## Al/Ru-terminated RuAl(110) slab with C substituted for one of its top-layer Ru atoms, C does not stay on-site when relaxed
r2SCAN+rVV10 on rescaled rev-vdW-DF2 geometries results
remark: the same calculation in rev-vdW-DF2 missed its lab check on pure metals; the slab may have a lower magnetic state
C-on-Ru formation energy E_form (chemical potentials: gas-phase CH4 − 2 H2 for C, elemental solid for Ru): 2.62 eV
segregation energy ΔE_seg referenced to a like site 4.2 Å beneath the surface (negative values favour this site): -1.72 eV

## C in place of one Co atom 0.1 Å below the Co/Si-terminated CoSi(100) surface, C relaxes off the site
BEEF-vdW on rescaled rev-vdW-DF2 geometries results
remark: the same calculation in rev-vdW-DF2 missed its lab check on pure metals; the clean slab may be magnetic
substitutional formation energy (C from CH4(g) − 2 H2(g), Co to ferromagnetic solid Co): 3.60 eV

## Zn_Ti defect 1.3 Å beneath the Al-terminated (110) surface of Al3Ti, Zn does not stay on-site when relaxed
rev-vdW-DF2 results
remark: this method missed its lab check on pure metals
substitution energy of Zn for Ti relative to bulk Zn and bulk Ti: 1.58 eV
segregation energy ΔE_seg referenced to a like site 4.0 Å beneath the surface (negative values favour this site): -0.13 eV

## Ge in place of one Ir atom 2.2 Å below the stepped Ir(211) surface
rev-vdW-DF2 results
remark: this method missed its lab check on pure metals
substitution energy of Ge for Ir relative to bulk Ge and bulk Ir: 0.15 eV
segregation energy ΔE_seg referenced to a like site 4.6 Å beneath the surface (negative values favour this site): -0.47 eV

## Si-terminated C54-TiSi2(111) with one Ti atom 1.8 Å below the surface replaced by F, unit cell with a < b < c, F leaves the site during geometry optimization
RPBE on rescaled rev-vdW-DF2 geometries results
remark: the same calculation in rev-vdW-DF2 missed its lab check on pure metals; the clean surface is partly reconstructed; metastable, as the impurity lies lower away from the site
ΔE for host + HF(g) → host with F replacing one Ti + ½ H2(g) + Ti(s): 2.94 eV
segregation energy ΔE_seg referenced to a like site 4.7 Å beneath the surface (negative values favour this site): -1.71 eV

## γ-TiAl(110) slab with one In-for-Al substitution in the top atomic layer of its Al-terminated surface, hkl relative to the axes of the 4-atom unit cell
r2SCAN+rVV10 on rescaled rev-vdW-DF2 geometries results
remark: the same calculation in rev-vdW-DF2 missed its lab check on pure metals; the slab may have a lower magnetic state
substitution energy of In for Al (In referenced to gas-phase InH3 minus 3/2 H2, Al to solid Al): -2.21 eV
segregation energy ΔE_seg referenced to a like site 5.5 Å beneath the surface (negative values favour this site): -0.68 eV

## single Zn dopant replacing a host atom 4.3 Å under the Rh(111) surface
rev-vdW-DF2 results
remark: this method missed its lab check on pure metals
substitution energy of Zn for Rh relative to bulk Zn and bulk Rh: -0.23 eV

## single Hf_Si defect 0.5 Å beneath the Si-terminated t-WSi2(112) surface
r2SCAN+rVV10 on rescaled rev-vdW-DF2 geometries results
remark: the same calculation in rev-vdW-DF2 missed its lab check on pure metals
substitution energy of Hf for Si relative to bulk Hf and bulk Si: -0.05 eV
segregation energy ΔE_seg referenced to a like site 4.4 Å beneath the surface (negative values favour this site): -1.33 eV

## single Mg dopant replacing a host atom 4.6 Å under the Ta(110) surface
RPBE on rescaled rev-vdW-DF2 geometries results
remark: the same calculation in rev-vdW-DF2 missed its lab check on pure metals
substitution energy of Mg for Ta relative to bulk Mg and bulk Ta: 1.02 eV

## Pt in place of one Si atom 3.3 Å below the Ni/Si-terminated NiSi(010) surface, axes b < a < c
rev-vdW-DF2 results
remark: this method missed its lab check on pure metals
substitution energy of Pt for Si relative to bulk Pt and bulk Si: 1.01 eV
segregation energy ΔE_seg referenced to a like site 5.0 Å beneath the surface (negative values favour this site): -0.50 eV

## one Si dopant at a first-layer Mo lattice site of the Mo(100) slab
r2SCAN+rVV10 on rescaled rev-vdW-DF2 geometries results
remark: the same calculation in rev-vdW-DF2 missed its lab check on pure metals
substitution energy of Si for Mo relative to bulk Si and bulk Mo: -1.69 eV
segregation energy ΔE_seg referenced to a like site 4.6 Å beneath the surface (negative values favour this site): -1.59 eV

## tungsten substituted for one ruthenium atom 0.2 Å beneath the CsCl-type RuSi(110) surface terminated by both ruthenium and silicon
r2SCAN+rVV10 on rescaled rev-vdW-DF2 geometries results
remark: the same calculation in rev-vdW-DF2 missed its lab check on pure metals
substitution energy of W for Ru relative to bulk W and bulk Ru: 1.84 eV
segregation energy ΔE_seg referenced to a like site 4.2 Å beneath the surface (negative values favour this site): -0.18 eV